Simulation summary

r2SCAN+D3(BJ) predicts that a freestanding sheet of Nb$_{2}$S$_{5}$ (space group Pmmn) (2 layers) has an electron affinity χ of 5.88 eV.

DFT-PBEsol predicts that a neutral Mo vacancy in CsAlMo2O8 (space group P-3m1) (36-atom cell) has a total spin moment per cell of 6.001 μ_B and a maximum local spin moment of 1.454 μ_B.

revPBE+D3(BJ) gives a neutral Al antisite on the Ga site (site 2 of 2) in AlGa$_{2}$InO$_{6}$ (space group R3) (40-atom cell) a calculated maximum gap around the Fermi energy of 2.776 eV and a calculated ε(lowest unoccupied) − ε(highest occupied) of 2.776 eV.

DFT-PBEsol predicts that Sb-site Sn in InBNSb (space group P3m1) (under -1.2% of biaxial strain in the (0001) plane (on the ordered crystal's own axes), 1 in 9) has a cell parameter a of 3.555 Å, a c of 6.156 Å, an average bond length at the dopant site (3 nearest neighbors) of 2.296 Å and a volumetric strain based on volume per atom of 0.277 %.

PBE0 gives a neutral Sb-site vacancy in cubic lithium antimonide (32-atom cell) (remark: doubtful) a calculated maximum gap around the Fermi energy of 0.385 eV and a total spin moment per cell of 1 μ_B. Experiment gives undoped Li3Sb (β, Fm-3m) a band gap of 1.25 eV.

EAM (force field) gives a body-centered cubic vanadium(110) slab (12.6 Å film) a specific surface energy of 2.12 J m⁻². When V (bcc, Im-3m) is measured, the mean surface energy is 2.5 J/m².

PBE+D3(BJ) gives a freestanding sheet of SnSSe (space group P3m1) (2 layers) a mean nearest-neighbor separation of 2.638 Å, a vertical distance between the top and bottom atoms of 8.898 Å and an average interlayer spacing of 5.771 Å.

DFT-PBE gives a Na$_{4}$OBr$_{2}$(001) slab (space group I4/mmm) (21.8 Å film) a VBM depth below vacuum of 4.00 eV.

PET-OMAD-S+D3(BJ) (machine-learned potential) predicts that neutral interstitial S in Hf$_{2}$SSe$_{3}$ (space group P3m1) (under -2% of biaxial strain in the (0001) plane, 24-atom cell, from the pure elements) has a defect formation enthalpy ΔH$_{f}$ of 1.12 eV.

MACE-MPA-0 (machine-learned potential) gives GePb$_{2}$SiC$_{3}$Sn (space group Pmm2) a transverse elastic wave velocity in the polycrystal of 2.138 km s⁻¹ and a Debye characteristic temperature from elastic data of 269.1 K.

DFT (LDA) predicts that Hf3ZrO8 (space group P21) (remark: doubtful: it includes the strain energy of another functional's geometry) has an enthalpy of formation of -3.94 eV atom⁻¹.

DFT-PBEsol gives Zr-site Zn in Hg$_{3}$Zr (space group Pm$\bar{3}$m) (1 in 8) an energy of substitution of 1.56 eV.

DFT-HSE06 gives a neutral O-site vacancy in a sheet of hafnium oxide (36-atom cell) (remark: doubtful) a VBM depth below vacuum of 5.20 eV.

DFT-PBE gives a freestanding sheet of Sc$_{2}$Se$_{2}$Te (remark: doubtful) a VBM depth below vacuum of 5.47 eV.

revPBE predicts that an alpha-lithium oxide(111) slab (16.0 Å film) has a calculated minimum direct band gap of 3.159 eV.

PET-OMat-S (machine-learned potential) predicts that Ti3HfCN3 (space group R3m) has a stiffness matrix element C44 of 169.6 GPa.

HSE06@PBE gives an YTlS$_{2}$(11$\bar{2}$0) slab (space group R$\bar{3}$m) (5.9 Å film) a calculated energy band gap of 1.87 eV.

PET-OMat-S (machine-learned potential) predicts that Co$_{2}$Fe$_{2}$Mn (space group C2/m) has a Hill shear modulus of 83.38 GPa, a Hill-averaged Young's modulus of 208.1 GPa, a Voigt-Reuss-Hill Poisson ratio ν$_{VRH}$ of 0.248, a v$_{L}$ (polycrystal) of 5.511 km s⁻¹, a transverse elastic wave velocity in the polycrystal of 3.192 km s⁻¹ and a Debye characteristic temperature from elastic data of 466.7 K.

DFT-PBEsol predicts that W-site Nb (next to 6 Se) in MoWSSe$_{3}$ (space group P3m1) (16.7% Nb) (remark: doubtful) has a total spin moment per cell of 0.000 μ_B and a maximum local spin moment of 0.000 μ_B.

PBE+D3(BJ) gives a sheet of As2Se3 (space group P21/c) (1 layer) an electron affinity χ of 3.79 eV.

DFT-PBE gives a Mo$_{4}$V(010) slab (space group Fmmm) (6.7 Å film) an average DOS within approximately ±0.2 eV of the Fermi level of 1.174 states/eV per atom.

DFT-r2SCAN gives PtHfSSe$_{3}$ (space group Cm) (remark: doubtful: it includes the strain energy of another functional's geometry) an enthalpy of formation of -0.97 eV atom⁻¹.

DFT-PBEsol gives an yttrium niobate(001) slab (space group P2/c) (10.5 Å film) a VBM depth below vacuum of 7.22 eV.

DFT-PBEsol predicts that Sn substituting for Sb in a sheet of BiSbTe3 (1 in 4) (remark: doubtful: the moment doesn't fit the electron count, so bands are partly filled on this k-mesh) has a total spin moment per cell of 0.642 μ_B and a maximum local spin moment of 0.087 μ_B.